Crystal & Space group & System & Functional & Near-Fermi-level density of states (DOS, window half-width ≈ 0.2 eV) [states/eV per atom] \\
\hline
MgCdSn$_{2}$Se$_{4}$ & Cmmm & uniaxial strain ∥ [001]: +0.8% & PBE+D3(BJ) & 0.144 \\